Computed values

When the gas-phase reaction InH2(NEt2) → InH2(NHEt) + C2H4 is calculated with PBE0-D3(BJ), the transition-state imaginary wavenumber (magnitude) is 1101 cm⁻¹, the TS C-H bond distance (cleaving bond) is 1.663 Å, the TS N-C bond distance (cleaving bond) is 1.524 Å and the interatomic distance between nitrogen and hydrogen in the transition state, for the bond that forms is 1.162 Å.
When the gas-phase reaction MoI4 + NH3 → MoI3(NH2) + HI is calculated with PBE0-D3(BJ), the transition-state imaginary wavenumber (magnitude) is 572 cm⁻¹, the TS N-H bond distance (cleaving bond) is 1.409 Å, the TS Mo-I bond distance (cleaving bond) is 4.473 Å, the interatomic distance between iodine and hydrogen in the transition state, for the bond that forms is 1.802 Å and the interatomic distance between molybdenum and nitrogen in the transition state, for the bond that forms is 1.982 Å.
When the gas-phase reaction Zr(NEtMe)4 + NH3 → Zr(NH2)(NEtMe)3 + HNEtMe is calculated with PBE0-D3(BJ), the transition-state imaginary wavenumber (magnitude) is 1217 cm⁻¹, the TS N-H bond distance (cleaving bond) is 1.282 Å, the TS Zr-N bond distance (cleaving bond) is 2.334 Å, the interatomic distance between nitrogen and hydrogen in the transition state, for the bond that forms is 1.305 Å and the interatomic distance between zirconium and nitrogen in the transition state, for the bond that forms is 2.373 Å.
When the gas-phase reaction SiF3(NHiPr) → SiHF3 + HN=CMe2 is calculated with PBE0-D3(BJ), the transition-state imaginary wavenumber (magnitude) is 574 cm⁻¹, the TS C-H bond distance (cleaving bond) is 1.895 Å, the TS Si-N bond distance (cleaving bond) is 1.836 Å and the interatomic distance between silicon and hydrogen in the transition state, for the bond that forms is 1.609 Å.
We ran PBE0-D3(BJ) on the gas-phase reaction B(NiPr2)3 → BH(NiPr2)2 + iPrN=CMe2 and found that its transition-state imaginary wavenumber (magnitude) is 455 cm⁻¹, its TS C-H bond distance (cleaving bond) is 1.825 Å, its TS B-N bond distance (cleaving bond) is 1.739 Å and its interatomic distance between boron and hydrogen in the transition state, for the bond that forms is 1.286 Å.
When the gas-phase reaction TaCl4(OiPr) → TaCl4(OH) + propene is calculated with PBE0-D3(BJ), the transition-state imaginary wavenumber (magnitude) is 371 cm⁻¹, the TS C-H bond distance (cleaving bond) is 1.154 Å, the TS O-C bond distance (cleaving bond) is 2.628 Å and the interatomic distance between oxygen and hydrogen in the transition state, for the bond that forms is 1.838 Å.
We ran ωB97M-V on the gas-phase reaction Mo(OEt)4 → MoH(OEt)3 + MeCHO and found that its transition-state imaginary wavenumber (magnitude) is 111 cm⁻¹, its TS C-H bond distance (cleaving bond) is 1.927 Å, its TS Mo-O bond distance (cleaving bond) is 2.262 Å and its interatomic distance between molybdenum and hydrogen in the transition state, for the bond that forms is 1.725 Å.
When the gas-phase reaction SiPh(OMe)3 → SiHPh(OMe)2 + HCHO is calculated with PBE0-D3(BJ), the transition-state imaginary wavenumber (magnitude) is 416 cm⁻¹, the TS C-H bond distance (cleaving bond) is 1.450 Å, the TS Si-O bond distance (cleaving bond) is 2.285 Å and the interatomic distance between silicon and hydrogen in the transition state, for the bond that forms is 1.598 Å.
We ran PBE0-D3(BJ) on the gas-phase reaction SnH3(NiPr2) → SnH4 + iPrN=CMe2 and found that its transition-state imaginary wavenumber (magnitude) is 954 cm⁻¹, its TS C-H bond distance (cleaving bond) is 1.818 Å, its TS Sn-N bond distance (cleaving bond) is 2.265 Å and its interatomic distance between tin and hydrogen in the transition state, for the bond that forms is 1.987 Å.
When the gas-phase reaction SnCl3(NHEt) → SnCl3(NH2) + C2H4 is calculated with PBE0-D3(BJ), the transition-state imaginary wavenumber (magnitude) is 1223 cm⁻¹, the TS C-H bond distance (cleaving bond) is 1.681 Å, the TS N-C bond distance (cleaving bond) is 1.539 Å and the interatomic distance between nitrogen and hydrogen in the transition state, for the bond that forms is 1.159 Å.
When the gas-phase reaction Sc(OMe)3 + NH3 → Sc(NH2)(OMe)2 + MeOH is calculated with PBE0-D3(BJ), the transition-state imaginary wavenumber (magnitude) is 470 cm⁻¹, the TS N-H bond distance (cleaving bond) is 1.473 Å, the TS Sc-O bond distance (cleaving bond) is 2.146 Å, the interatomic distance between oxygen and hydrogen in the transition state, for the bond that forms is 1.104 Å and the interatomic distance between scandium and nitrogen in the transition state, for the bond that forms is 2.139 Å.
When the gas-phase reaction Co(EtCp)2 + NH3 → Co(EtCp)(NH2) + EtCpH is calculated with PBE0-D3(BJ) (remark: a ground state's spin is unsure), the transition-state imaginary wavenumber (magnitude) is 705 cm⁻¹, the TS N-H bond distance (cleaving bond) is 1.534 Å, the TS Co-C bond distance (cleaving bond) is 3.058 Å, the interatomic distance between carbon and hydrogen in the transition state, for the bond that forms is 1.227 Å and the interatomic distance between cobalt and nitrogen in the transition state, for the bond that forms is 1.898 Å.
When the gas-phase reaction Al(iBu)3 + HF → Al(iBu)2F + isobutane is calculated with PBE0-D3(BJ), the transition-state imaginary wavenumber (magnitude) is 312 cm⁻¹, the TS F-H bond distance (cleaving bond) is 1.016 Å, the TS Al-C bond distance (cleaving bond) is 2.063 Å, the interatomic distance between carbon and hydrogen in the transition state, for the bond that forms is 1.684 Å and the interatomic distance between aluminum and fluorine in the transition state, for the bond that forms is 2.025 Å.
When the gas-phase reaction VO(OiPr)3 + H2O → VO(OH)(OiPr)2 + iPrOH is calculated with PBE0-D3(BJ), the transition-state imaginary wavenumber (magnitude) is 870 cm⁻¹, the TS O-H bond distance (cleaving bond) is 1.234 Å, the TS V-O bond distance (cleaving bond) is 2.016 Å, the interatomic distance between oxygen and hydrogen in the transition state, for the bond that forms is 1.158 Å and the interatomic distance between vanadium and oxygen in the transition state, for the bond that forms is 2.047 Å.
When the gas-phase reaction In(NEt2)3 + NH3 → In(NH2)(NEt2)2 + HNEt2 is calculated with PBE0-D3(BJ), the transition-state imaginary wavenumber (magnitude) is 1297 cm⁻¹, the TS N-H bond distance (cleaving bond) is 1.267 Å, the TS In-N bond distance (cleaving bond) is 2.236 Å, the interatomic distance between nitrogen and hydrogen in the transition state, for the bond that forms is 1.353 Å and the interatomic distance between indium and nitrogen in the transition state, for the bond that forms is 2.223 Å.
When the gas-phase reaction Ca(iPr-amd)2 + H2O → Ca(OH)(iPr-amd) + HiPr-amd (iPr-amd: N,N'-diisopropylacetamidinato) is calculated with PBE0-D3(BJ), the transition-state imaginary wavenumber (magnitude) is 684 cm⁻¹, the TS O-H bond distance (cleaving bond) is 1.170 Å, the TS Ca-N bond distance (cleaving bond) is 2.665 Å, the interatomic distance between nitrogen and hydrogen in the transition state, for the bond that forms is 1.332 Å and the interatomic distance between calcium and oxygen in the transition state, for the bond that forms is 2.260 Å.
When the gas-phase reaction SiMe3(NEt2) + H2O → SiMe3(OH) + HNEt2 is calculated with PBE0-D3(BJ), the transition-state imaginary wavenumber (magnitude) is 637 cm⁻¹, the TS O-H bond distance (cleaving bond) is 1.346 Å, the TS Si-N bond distance (cleaving bond) is 1.892 Å, the interatomic distance between nitrogen and hydrogen in the transition state, for the bond that forms is 1.155 Å and the interatomic distance between silicon and oxygen in the transition state, for the bond that forms is 2.214 Å.
We ran ωB97M-V on the gas-phase reaction BH2(nPr) → BH3 + propene and found that its transition-state imaginary wavenumber (magnitude) is 133 cm⁻¹, its TS C-H bond distance (cleaving bond) is 2.407 Å, its TS B-C bond distance (cleaving bond) is 1.917 Å and its interatomic distance between boron and hydrogen in the transition state, for the bond that forms is 1.195 Å.
When the gas-phase reaction AlEt3 + H2O → AlEt2(OH) + C2H6 is calculated with PBE0-D3(BJ), the transition-state imaginary wavenumber (magnitude) is 1151 cm⁻¹, the TS O-H bond distance (cleaving bond) is 1.168 Å, the TS Al-C bond distance (cleaving bond) is 2.137 Å, the interatomic distance between carbon and hydrogen in the transition state, for the bond that forms is 1.511 Å and the interatomic distance between aluminum and oxygen in the transition state, for the bond that forms is 1.908 Å.
When the gas-phase reaction TiCl4 + SiH4 → TiHCl3 + SiH3Cl is calculated with PBE0-D3(BJ), the transition-state imaginary wavenumber (magnitude) is 224 cm⁻¹, the TS Si-H bond distance (cleaving bond) is 1.673 Å, the TS Ti-Cl bond distance (cleaving bond) is 2.387 Å, the interatomic distance between titanium and hydrogen in the transition state, for the bond that forms is 1.790 Å and the interatomic distance between chlorine and silicon in the transition state, for the bond that forms is 2.338 Å.
When the gas-phase reaction SnMe3(NHiPr) → SnHMe3 + HN=CMe2 is calculated with PBE0-D3(BJ), the transition-state imaginary wavenumber (magnitude) is 814 cm⁻¹, the TS C-H bond distance (cleaving bond) is 1.475 Å, the TS Sn-N bond distance (cleaving bond) is 2.413 Å and the interatomic distance between tin and hydrogen in the transition state, for the bond that forms is 1.924 Å.
We ran PBE0-D3(BJ) on the gas-phase reaction Al(CH3CH(CH3)O)(N(CH3)2)2 → Al(CH3CH(CH2)O)(N(CH3)2) + HN(CH3)2 and found that its ν_imag of the transition state (magnitude) is 1426 cm⁻¹, its stretched C-H bond length in the TS geometry (bond breaking) is 1.49 Å, its stretched Al-N bond length in the TS geometry (bond breaking) is 1.906 Å and its N-H separation at the saddle point for the nascent bond is 1.309 Å.
When the gas-phase reaction Sn(NEt2)4 + H2O → Sn(NEt2)3(OH) + HNEt2 is calculated with PBE0-D3(BJ), the transition-state imaginary wavenumber (magnitude) is 966 cm⁻¹, the TS O-H bond distance (cleaving bond) is 1.198 Å, the TS Sn-N bond distance (cleaving bond) is 2.179 Å, the interatomic distance between nitrogen and hydrogen in the transition state, for the bond that forms is 1.289 Å and the interatomic distance between tin and oxygen in the transition state, for the bond that forms is 2.377 Å.
When the gas-phase reaction Sn(iPr)(NMe2)3 + HF → SnF(NMe2)3 + C3H8 is calculated with PBE0-D3(BJ), the transition-state imaginary wavenumber (magnitude) is 1043 cm⁻¹, the TS F-H bond distance (cleaving bond) is 1.170 Å, the TS Sn-C bond distance (cleaving bond) is 2.452 Å, the interatomic distance between carbon and hydrogen in the transition state, for the bond that forms is 1.390 Å and the interatomic distance between tin and fluorine in the transition state, for the bond that forms is 2.386 Å.
When the gas-phase reaction Ta(NtBu)H(NEt2)2 → Ta(NtBu)(NEt2) + HNEt2 is calculated with PBE0-D3(BJ), the transition-state imaginary wavenumber (magnitude) is 1006 cm⁻¹, the TS Ta-H bond distance (cleaving bond) is 1.949 Å, the TS Ta-N bond distance (cleaving bond) is 2.088 Å and the interatomic distance between nitrogen and hydrogen in the transition state, for the bond that forms is 1.248 Å.
We ran PBE0-D3(BJ) on the gas-phase reaction In(OiPr)3 + H2S → In(OiPr)2(SH) + iPrOH and found that its transition-state imaginary wavenumber (magnitude) is 176 cm⁻¹, its TS S-H bond distance (cleaving bond) is 1.435 Å, its TS In-O bond distance (cleaving bond) is 2.068 Å, its interatomic distance between oxygen and hydrogen in the transition state, for the bond that forms is 1.598 Å and its interatomic distance between indium and sulfur in the transition state, for the bond that forms is 2.696 Å.
When the gas-phase reaction TeF2 + H2O → TeF(OH) + HF is calculated with PBE0-D3(BJ), the transition-state imaginary wavenumber (magnitude) is 453 cm⁻¹, the TS O-H bond distance (cleaving bond) is 1.108 Å, the TS Te-F bond distance (cleaving bond) is 2.227 Å, the interatomic distance between fluorine and hydrogen in the transition state, for the bond that forms is 1.271 Å and the interatomic distance between tellurium and oxygen in the transition state, for the bond that forms is 2.099 Å.
When the gas-phase reaction MoOCl4 + H2O → MoOCl3(OH) + HCl is calculated with PBE0-D3(BJ), the transition-state imaginary wavenumber (magnitude) is 665 cm⁻¹, the TS O-H bond distance (cleaving bond) is 1.290 Å, the TS Mo-Cl bond distance (cleaving bond) is 2.889 Å, the interatomic distance between chlorine and hydrogen in the transition state, for the bond that forms is 1.486 Å and the interatomic distance between molybdenum and oxygen in the transition state, for the bond that forms is 2.052 Å.
When the gas-phase reaction GeMe3(nBu) → GeHMe3 + C4H8 (C4H8: 1-butene) is calculated with PBE0-D3(BJ), the transition-state imaginary wavenumber (magnitude) is 854 cm⁻¹, the TS C-H bond distance (cleaving bond) is 1.698 Å, the TS Ge-C bond distance (cleaving bond) is 2.408 Å and the interatomic distance between germanium and hydrogen in the transition state, for the bond that forms is 1.743 Å.
We ran PBE0-D3(BJ) on the gas-phase reaction P(NMe2)3 + H2O → P(NMe2)2(OH) + HNMe2 and found that its transition-state imaginary wavenumber (magnitude) is 213 cm⁻¹, its TS O-H bond distance (cleaving bond) is 1.557 Å, its TS P-N bond distance (cleaving bond) is 1.933 Å, its interatomic distance between nitrogen and hydrogen in the transition state, for the bond that forms is 1.067 Å and its interatomic distance between phosphorus and oxygen in the transition state, for the bond that forms is 2.170 Å.
When the gas-phase reaction MoHCl3(PMe3)2 → MoCl2(PMe3)2 + HCl is calculated with PBE0-D3(BJ), the transition-state imaginary wavenumber (magnitude) is 461 cm⁻¹, the TS Mo-H bond distance (cleaving bond) is 2.689 Å, the TS Mo-Cl bond distance (cleaving bond) is 2.699 Å and the interatomic distance between chlorine and hydrogen in the transition state, for the bond that forms is 1.293 Å.
We ran PBE0-D3(BJ) on the gas-phase reaction Ir(EtCp)(chd) → Ir(CH3)(chd) + cyclo[C(CH2)CHCHCHCH] (chd: 1,3-cyclohexadiene) and found that its ν_imag of the transition state (magnitude) is 643 cm⁻¹, its C–C separation in the transition state of the bond undergoing scission is 2.312 Å, its stretched Ir-C bond length in the TS geometry (bond breaking) is 2.534 Å and its Ir-C separation at the saddle point for the nascent bond is 2.69 Å.